## Si-terminated TiSi(210) slab with CH3 adsorbed (bulk axes b < c < a)
r2SCAN+rVV10//rev-vdW-DF2 results
remark: the same calculation in rev-vdW-DF2 missed its lab check on binding energies
ΔG of adsorption at 200 °C and a pressure of 10 Pa, harmonic adsorbate model: -0.64 eV
ΔG of adsorption at 300 °C and a pressure of 10 Pa, harmonic adsorbate model: -0.39 eV
ΔG of adsorption at 400 °C and a pressure of 10 Pa, harmonic adsorbate model: -0.14 eV

## AlH2(Me-amd) adsorbed on Al-terminated θ-CuAl2(001), Me-amd: N,N'-dimethylacetamidinate
rev-vdW-DF2 results
remark: this method missed its lab check on binding energies
ΔG of adsorption at 200 °C and a pressure of 10 Pa, harmonic adsorbate model: -0.50 eV
ΔG of adsorption at 300 °C and a pressure of 10 Pa, harmonic adsorbate model: -0.15 eV
ΔG of adsorption at 400 °C and a pressure of 10 Pa, harmonic adsorbate model: 0.20 eV

## H2O adsorbed on Al/Sc-terminated Al3Sc(111)
RPBE//rev-vdW-DF2 results
remark: the same calculation in rev-vdW-DF2 missed its lab check on binding energies
ΔG of adsorption at 200 °C and a pressure of 10 Pa, harmonic adsorbate model: 0.62 eV
ΔG of adsorption at 300 °C and a pressure of 10 Pa, harmonic adsorbate model: 0.82 eV
ΔG of adsorption at 400 °C and a pressure of 10 Pa, harmonic adsorbate model: 1.02 eV

## SiH3Cl adsorbed on Si-terminated NbSi2(10-12)
optB88-vdW//rev-vdW-DF2 results
remark: the same calculation in rev-vdW-DF2 missed its lab check on binding energies; some starts fell apart, so it may be short-lived
ΔG of adsorption at 200 °C and a pressure of 10 Pa, harmonic adsorbate model: 0.37 eV
ΔG of adsorption at 300 °C and a pressure of 10 Pa, harmonic adsorbate model: 0.62 eV
ΔG of adsorption at 400 °C and a pressure of 10 Pa, harmonic adsorbate model: 0.87 eV